Simulation summary

When tetragonal La4Zn3Bi8 (I-42m, tetragonal) is calculated with r2SCAN+rVV10, the small-sphere absorption in water over the 400–700 nm range is 11 μm²/μm³ and the small-sphere absorption in water over the 700–1350 nm range is 5.6 μm²/μm³.

We ran r2SCAN on HfNb4Mn5 (P4/mmm) and found that its ε_1 at 633 nm is 18 and its ε_2 at 633 nm is 43.

When monoclinic C5H3NOS (P2_1/c, monoclinic) is calculated with r2SCAN+rVV10, the energy above the convex hull is 338 meV/atom, the cohesion energy is 5.14 eV per atom and the ρ is 1.56 g/cm^3.

When hexagonal SrCaSn (P-62m, hexagonal) is calculated with r2SCAN, the energy above the convex hull is 31 meV/atom, the cohesion energy is 3.16 eV per atom, the ρ is 3.88 g/cm^3 and the formation energy with SOC is -0.778 eV per atom.

When trigonal Sc2NBr2 (P-3m1, trigonal) is calculated with r2SCAN+rVV10, the E_form is -2.0 eV per atom.

We ran HSE06 on Rb2BiNpS4 (P2/m) and found that its calculated min. direct gap is 1.86 eV.

We ran r2SCAN+rVV10 on cubic ZnTa4Te4Se4 (F-43m, cubic) and found that its shortest Ta–Se bond length is 2.55 Å and its shortest Zn–Te bond length is 2.55 Å.

When tetragonal ZrPt12In3 (P4/mmm, tetragonal) is calculated with r2SCAN, the CIELAB lightness L* is 84, the CIELAB a* is -5, the CIELAB b* is 4 and the chroma (C*_ab) is 6.

We ran r2SCAN on tetragonal MgNi2Ga (P4/mmm, tetragonal) and found that its modulus of the nickel nuclear quadrupole coupling e²Qq/h is 3.46 MHz, its highest Ni NQR frequency is 1.73 MHz, its principal EFG component V_zz at the Ga site is -1.49 ×10²¹ V/m², its quadrupole asymmetry parameter for gallium is 0.00, its modulus of the gallium nuclear quadrupole coupling e²Qq/h is 6.17 MHz and its highest Ga NQR frequency is 3.09 MHz.

We ran r2SCAN+U+rVV10 shifted to the HSE06 gap on monoclinic RbMnVI6 (C2, monoclinic) and found that its refractive index nearly perpendicular to (100) at a wavelength of 589 nm is 1.99, its n(589 nm) at 7° from c is 2.12 and its refractive index n_b at 589 nm is 2.19.

We ran r2SCAN+U on triclinic Co7(HPO4)4(PO4)2 (P-1, triclinic) and found that its O 2p electron count per atom (filled states) is 5.1 and its O 2p-band center vs. VBM (occupied states) is -4.00 eV.

When rhombohedral Mg2HfCo9 (R-3m, rhombohedral) is calculated with r2SCAN, the average QTAIM atomic volume of Mg is 5.5 Å^3, the average QTAIM atomic volume of Hf is 14.1 Å^3 and the average QTAIM atomic volume of Co is 14.5 Å^3.